DFT results

When a Mg2ZnS2Se(100) slab (Cmc21) (17.9 Å film) is calculated with r2SCAN+D4, the VBM depth below vacuum is 6.2 eV.